formula, space group, theory, result
tetragonal intermetallic WRe₃OsAl₅, P4mm, r2SCAN, energy of formation -0.4 eV/atom
triclinic H₂BAsO₅, P1, r2SCAN+rVV10, calculated band gap 4.8 eV